gaseous MgI(OH), name: hydroxoiodomagnesium
functional: binary-encounter-Bethe (BEB) theory on G0W0 levels//ωB97X-D3(BJ)
remark: this method missed its lab check
σ_max (total electron-impact ionization): 10.4 Å²

gaseous Sn(tBu)(NMe2), name: (tert-butyl)(dimethylamido)tin
functional: binary-encounter-Bethe (BEB) theory on G0W0 levels//ωB97X-D3(BJ)
remark: this method missed its lab check
σ_max (total electron-impact ionization): 25.6 Å²

gaseous AsBr3, name: arsenic tribromide
functional: binary-encounter-Bethe (BEB) theory on Hartree-Fock orbitals with an ωB97M-V threshold
remark: this method missed its lab check
σ_max (total electron-impact ionization): 15.0 Å²

gaseous GeMeBr3, name: tribromo(methyl)germane
functional: binary-encounter-Bethe (BEB) theory on G0W0 levels//ωB97X-D3(BJ)
remark: this method missed its lab check
σ_max (total electron-impact ionization): 19.0 Å²

gaseous Rh(N2), name: (dinitrogen)rhodium
functional: binary-encounter-Bethe (BEB) theory on G0W0 levels//ωB97X-D3(BJ)
remark: not checked against measurements
σ_max (total electron-impact ionization): 11.3 Å²
electron ionization (EI) cross-section peak energy: 75 eV

gaseous SnH2Et2, name: diethyldihydridotin
functional: binary-encounter-Bethe (BEB) theory on Hartree-Fock orbitals with an ωB97M-V threshold
remark: this method missed its lab check
σ_max (total electron-impact ionization): 15.9 Å²

gaseous AlMe(NMe2), name: (dimethylamido)(methyl)aluminium
functional: binary-encounter-Bethe (BEB) theory on Hartree-Fock orbitals with an ωB97M-V threshold
remark: this method missed its lab check
σ_max (total electron-impact ionization): 14.2 Å²

gaseous SFBr, name: bromofluorosulfur
functional: binary-encounter-Bethe (BEB) theory on Hartree-Fock orbitals with an ωB97M-V threshold
remark: this method missed its lab check
σ_max (total electron-impact ionization): 7.78 Å²